- O/Pd(111) system at an applied strain of +2%: r2SCAN (VASP, four layers) O adsorption energy at 1/4 ML coverage -1.70 eV, surface-normal vibrational wavenumber of O at 1/4 ML 454 cm-1